Formula & Symmetry & System & Functional & Formation enthalpy [eV] \\
\hline
BaSr3 & Fm-3m & neutral Ba interstitial, 32-atom cell, Ba-rich & GGA-PBEsol & 1.46 \\